Computed values

A neutral magnesium monovacancy in cubic CoMg in #227 (24-atom cell) was studied in r2SCAN meta-GGA, where its average outward displacement of the defect's nearest neighbors equals -0.021 Å and its max. displacement of host atoms equals 0.101 Å. Within r2SCAN meta-GGA, neutral antisite tellurium on the selenium sublattice in orthorhombic Hg₃MgSe₂Te₂ in #35 (32-atom cell) is found to have an average outward displacement of the defect's nearest neighbors of 0.133 Å and a max. displacement of host atoms of 0.231 Å. A neutral silver monovacancy (5-fold site) in tetragonal Sn₄AlAg₃Sr₂ in #115 (30-atom cell) was studied in r2SCAN meta-GGA, where its average outward displacement of the defect's nearest neighbors equals -0.134 Å and its max. displacement of host atoms equals 0.243 Å. A neutral strontium monovacancy in rhombohedral SnPt₃Sr₂ in #166 (24-atom cell) was studied in r2SCAN meta-GGA, where its average outward displacement of the defect's nearest neighbors equals -0.054 Å and its max. displacement of host atoms equals 1.273 Å. Within r2SCAN+D3(BJ), a neutral Ta-on-W antisite in TaWS4 in Pmmn (24-atom cell) is found to have an average outward displacement of the defect's nearest neighbors of 0.030 Å and a max. displacement of host atoms of 0.046 Å. A neutral chlorine monovacancy (site 1 of 3) in orthorhombic CsAlCl₄ (cesium aluminum chloride) in #62 (24-atom cell) was studied in HSE06 hybrid DFT, where its average outward displacement of the defect's nearest neighbors equals -0.125 Å and its max. displacement of host atoms equals 0.304 Å. Within DFT (PBEsol), a neutral Al-on-Nb antisite in NbMnFeAl in F-43m (32-atom cell) is found to have an average outward displacement of the defect's nearest neighbors of -0.036 Å and a max. displacement of host atoms of 0.041 Å. Neutral antisite palladium on the indium sublattice in tetragonal InPd₂Pt in #123 (32-atom cell) was studied in r2SCAN meta-GGA, where its average outward displacement of the defect's nearest neighbors equals -0.016 Å and its max. displacement of host atoms equals 0.021 Å. A neutral sulfur monovacancy in monoclinic ZrAg₂K₂S₄ in #5 (36-atom cell) was studied in DFT (PBEsol), where its average outward displacement of the defect's nearest neighbors equals -0.386 Å and its max. displacement of host atoms equals 0.812 Å. Within r2SCAN meta-GGA, neutral antisite thallium on the potassium sublattice (site 1 of 2) in rhombohedral TlK₂AsCl₆ in #146 (30-atom cell) is found to have an average outward displacement of the defect's nearest neighbors of 0.050 Å and a max. displacement of host atoms of 0.152 Å. Neutral antisite bismuth on the lanthanum sublattice in rhombohedral BiLaO₃ in #148 (30-atom cell) was studied in r2SCAN meta-GGA, where its average outward displacement of the defect's nearest neighbors equals -0.031 Å and its max. displacement of host atoms equals 0.114 Å. A neutral strontium monovacancy in monoclinic SrHOI in #12 (32-atom cell) was studied in DFT (PBEsol), where its average outward displacement of the defect's nearest neighbors equals 0.576 Å and its max. displacement of host atoms equals 0.700 Å. Within r2SCAN meta-GGA, neutral antisite antimony on the indium sublattice (site 2 of 3) in triclinic Al₂In₅Sb₇ in #1 (42-atom cell) is found to have an average outward displacement of the defect's nearest neighbors of 0.132 Å and a max. displacement of host atoms of 0.145 Å. Within r2SCAN meta-GGA, neutral antisite chromium on the iron sublattice (next to 1 Cr, 3 Fe and 8 Ni) in monoclinic Ni₆Fe₅Cr in #12 (24-atom cell) (remark: doubtful) is found to have an average outward displacement of the defect's nearest neighbors of 0.018 Å and a max. displacement of host atoms of 0.069 Å. Within r2SCAN meta-GGA, a neutral Rh-on-Pd antisite in RhPdZnGa in P4mm (32-atom cell) is found to have an average outward displacement of the defect's nearest neighbors of -0.009 Å and a max. displacement of host atoms of 0.044 Å. Within r2SCAN meta-GGA, a neutral In vacancy in Nb3In in P4/mmm (32-atom cell) is found to have an average outward displacement of the defect's nearest neighbors of -0.050 Å and a max. displacement of host atoms of 0.097 Å. Within HSE06 hybrid DFT, a neutral selenium monovacancy (next to 3 K, 1 Sr and 2 Th) in monoclinic ThSrK₂Se₄ in #10 (32-atom cell) is found to have an average outward displacement of the defect's nearest neighbors of -0.026 Å and a max. displacement of host atoms of 0.096 Å. Neutral antisite platinum on the palladium sublattice in orthorhombic Ni₅PdPtFe in #47 (32-atom cell) was studied in r2SCAN meta-GGA, where its average outward displacement of the defect's nearest neighbors equals -0.002 Å and its max. displacement of host atoms equals 0.012 Å. Within r2SCAN+D3(BJ), a neutral sulfur monovacancy in trigonal AlGaSeS in #164 (32-atom cell) (remark: doubtful: the cell, or its vacuum, may be too small for this result) is found to have an average outward displacement of the defect's nearest neighbors of 0.535 Å and a max. displacement of host atoms of 0.544 Å. A neutral hafnium monovacancy in trigonal AlAuHf in #157 (27-atom cell) was studied in r2SCAN meta-GGA, where its average outward displacement of the defect's nearest neighbors equals -0.019 Å and its max. displacement of host atoms equals 0.087 Å. Within r2SCAN meta-GGA, a neutral scandium monovacancy in tetragonal Zn₃Au₄Sc in #123 (32-atom cell) is found to have an average outward displacement of the defect's nearest neighbors of -0.091 Å and a max. displacement of host atoms of 0.148 Å. A neutral phosphorus monovacancy in monoclinic ZnCuP₂O₇ in #5 (33-atom cell) was studied in r2SCAN meta-GGA, where its average outward displacement of the defect's nearest neighbors equals 0.012 Å and its max. displacement of host atoms equals 0.722 Å. Within r2SCAN meta-GGA, neutral antisite rhodium on the titanium sublattice in trigonal RhTiP in #157 (27-atom cell) is found to have an average outward displacement of the defect's nearest neighbors of 0.003 Å and a max. displacement of host atoms of 0.076 Å. Neutral antisite molybdenum on the copper sublattice in tetragonal MoCu₂Te₄ in #82 (35-atom cell) was studied in r2SCAN+rVV10, where its average outward displacement of the defect's nearest neighbors equals 0.055 Å and its max. displacement of host atoms equals 0.078 Å.